Computed values

At the r2SCAN level, Mg$_{8}$Rh$_{4}$B in Fd$\bar{3}$m, No. 227 shows a λ of 0.40, a partial λ of the lowest three phonon branches relative to λ$_{tot}$ of 10 %, a superconducting transition temperature of 0.27 K, a superconducting Tc from anisotropic theory of 0.34 K, a critical temperature T$_{c}$ estimated with McMillan's equation of 0.30 K and an Allen-Dynes superconducting critical temperature of 0.31 K.
According to r2SCAN+rVV10, CdAlBiTe in R3m, No. 160 (temp. 600 K) has a median free path of the heat carriers of 36 nm, a median group speed of heat-conducting phonon modes of 1.7 km/s and a median lifetime of the phonons responsible for heat conduction of 22 ps.
According to r2SCAN, Nb$_{2}$CS MAX phase has a percent a-axis strain at 1% volumetric strain of 0.40 and a per cent change in c-axis length for a unit-cell volume change of 1 per cent of 0.20.
According to r2SCAN+rVV10, Bi$_{2}$Sn$_{2}$Te$_{5}$ in P$\bar{3}$m1, No. 164 (temp. 300 K) has a κ$_{L}$,a of 1.3 W/m·K and a b-axis lattice thermal conductivity of 1.3 W/m·K.